Crystal & Space group & Case & Method & Remark & Result \\
\hline
BeZnS2 & P-4m2 & +3% uniaxial strain along [001] & DFT-PBEsol & without LO-TO splitting & highest Γ-point phonon frequency 569 cm^-1 \\
Mo$_2$PtAg & No. 25 & - & DFT-r2SCAN & - & bulk resistivity at room temperature 22 μΩ cm \\